We ran r²SCAN on the (110) surface of Zr2NbAg in P4/mmm, #123 (thickness t = 9.6 Å) and found that its average distance from each atom to its closest neighbor is 2.857 Å, its separation of the film's two opposite outermost atomic planes is 7.284 Å and its min. internuclear distance is 2.814 Å.

When a (0001) slab of Ni2AgIn2 (around 10 Å in thickness, indices relative to the ordered structure's axes, outermost In exchanged for Pd) is calculated with GGA-PBEsol, the average distance from each atom to its closest neighbor is 2.489 Å, the thickness d from the bottommost to the topmost atom is 8.440 Å and the distance from a substituent to the closest unsubstituted atom of the slab is 2.411 Å.

We ran HSE06+D3 on a two-dimensional crystal of ReTe2 (rhenium ditelluride) in P-1, #2 (2-layer stack) and found that its average distance from each atom to its closest neighbor is 2.632 Å, its thickness d from the bottommost to the topmost atom is 11.15 Å and its average spacing between adjacent layers is 7.047 Å.

When the (11-20) surface of SrCoO6At in P312, #149 (thickness t = 5.2 Å) is calculated with HSE, the average distance from each atom to its closest neighbor is 1.856 Å, the separation of the film's two opposite outermost atomic planes is 4.327 Å and the min. internuclear distance is 1.628 Å.

When the (11-20) surface of BaLaZn2Si2 in P-3m1, #164 (thickness t = 6.4 Å) is calculated with r²SCAN, the average distance from each atom to its closest neighbor is 2.696 Å, the separation of the film's two opposite outermost atomic planes is 4.833 Å and the min. internuclear distance is 2.395 Å.

We ran r²SCAN on the (110) surface of ScPt2In in Fm-3m (9.2 Å film) and found that its average distance from each atom to its closest neighbor is 2.738 Å, its separation of the film's two opposite outermost atomic planes is 7.402 Å and its min. internuclear distance is 2.677 Å.

When the (11-20) surface of Ir3Co4 in R3m, #160 (thickness t = 3.9 Å) is calculated with GGA-PBEsol, the average distance from each atom to its closest neighbor is 2.377 Å, the separation of the film's two opposite outermost atomic planes is 2.502 Å and the min. internuclear distance is 2.206 Å.

When the (101) surface of Mg2Y3Sc in P4/mmm, #123 (thickness t = 13.9 Å) is calculated with r²SCAN, the average distance from each atom to its closest neighbor is 3.279 Å, the separation of the film's two opposite outermost atomic planes is 12.63 Å and the min. internuclear distance is 3.193 Å.

We ran r²SCAN on the (100) surface of LaRhPdSbAs in P4/nmm, #129 (thickness t = 13.4 Å) and found that its average distance from each atom to its closest neighbor is 2.665 Å, its separation of the film's two opposite outermost atomic planes is 11.72 Å and its min. internuclear distance is 2.374 Å.

When the (010) surface of DyNiIn2 in Cmcm, #63 (thickness t = 10.2 Å) is calculated with GGA-PBEsol, the average distance from each atom to its closest neighbor is 2.713 Å, the separation of the film's two opposite outermost atomic planes is 8.439 Å and the min. internuclear distance is 2.623 Å.

We ran GGA-PBEsol on the (10-10) surface of La2Fe3 in P-3m1, #164 (thickness t = 3.5 Å) and found that its average distance from each atom to its closest neighbor is 2.385 Å, its separation of the film's two opposite outermost atomic planes is 2.511 Å and its min. internuclear distance is 2.377 Å.

We ran r²SCAN on the (11-20) surface of SrMgPd4Sn2 in R-3m, #166 (thickness t = 6.8 Å) and found that its average distance from each atom to its closest neighbor is 2.708 Å, its separation of the film's two opposite outermost atomic planes is 4.735 Å and its min. internuclear distance is 2.552 Å.